DFT results

[r²SCAN-D4//ωB97X-D3(BJ)] the gas-phase dissociative ionization e⁻ + RhI2 → RhI + I⁺ + 2 e⁻ (remark: not checked against measurements; includes a large, rough spin-orbit shift; a ground state's spin is unsure): Eth (thermochemical, 0 K) = 12.76 eV
[r²SCAN] hydrogen interstitial (H_i) in a-In-Ga-Zn-O with In:Ga:Zn = 1:3:6, mean over samples (remark: a learned potential made the glass; not checked against measurements; the RPA puts such levels lower in energy): +1/-1 charge-state transition level measured downward from the CBM (each charge at its preferred site, non-hydride configurations excluded at -1) = -0.71 eV
[PBEsol] 3C-carborundum (#216), (N_Si + V_Si) complex, in the lowest form on its migration path (remark: a rival form or path lies close; not checked against measurements): relaxation volume (charge state -1, electron reservoir at the VBM) = -10.6 Å^3, relaxation volume in charge state -1 with the Fermi level at the conduction band minimum = -10.0 Å^3
[rev-vdW-DF2//r²SCAN+rVV10] OH-terminated a-MoO₃ (4.1 OH/nm²) as a model for molybdenum native oxide, full inhibitor layer of acetic acid (bound by AcOH + OH* → C2H3O2* + H2O), 1.46 nm² cell, 4.1 molecules per nm² (remark: r2SCAN+rVV10 missed its lab check on layers' densities and losses; one patch of a glass that a learned potential made; the full layer is unfavourable at 200 °C and 100 Pa): mean reaction energy per molecule = 0.20 eV, reaction energy of putting back the most weakly held molecule = 0.58 eV
[r²SCAN + a Boltzmann size-effect model] B1 tantalum monocarbide, (110) top surface, current in that plane and perpendicular to [1-10], single crystal with fully diffuse surfaces (remark: not checked against measurements; its bulk resistivity comes from a calculation that missed its lab check; the phonons aren't converged): square-wire resistivity at 295 K and 5 nm linewidth = 29.5 μΩ-cm, square-wire resistivity at 295 K and 10 nm linewidth = 25.4 μΩ-cm, square-wire resistivity at 295 K and 20 nm linewidth = 23.2 μΩ-cm
[transition-state theory on r²SCAN+rVV10] bare W(110), (tert-butylimido)tris(dimethylamido)tantalum adsorbed on a full inhibitor layer of butanethiol (bound by BuSH → C4H9* + S* + ½ H2; 2.7 per nm²), less one molecule per cell,, 1.48 nm² cell, gas at 10 Pa (remark: not checked against measurements; the inhibitors move aside, over an unknown barrier; with estimated vibrations): lg θeq for molecular adsorption at 250 °C, with no reactions considered = -8.7
[ωB97X-D3(BJ)] gaseous Mo(iPrCp)2H⁻, singlet, anion of: hydridobis(isopropylcyclopentadienyl)molybdenum: Mo Hirshfeld charge = 0.28 e, least positive Hirshfeld charge on one isopropylcyclopentadienyl ligand = -0.58 e, most positive Hirshfeld charge on one isopropylcyclopentadienyl ligand = -0.56 e, Hirshfeld charge q of the H atom bonded only to the central Mo = -0.14 e
[ωB97M-V//ωB97X-D3(BJ)] gaseous MoCp2F2, name: bis(cyclopentadienyl)difluoromolybdenum: lowest-energy spin multiplicity = 1